DFT results

crystal & case & theory & remark & p-orbital spin population in the atom's PAW sphere [electrons] \\
\hline
alpha-quartz SiO$_{2}$ & C-Cu pair (C$_\text{O}$–Cu$_\text{i}$), charge +1, spin 1, about C1 symmetry, nucleus: O with 2 Si at 1.61 to 1.62 Å, 2.7 Å from the atom with the most spin & DFT-HSE06 & the ground state is unsure & 0.024 \\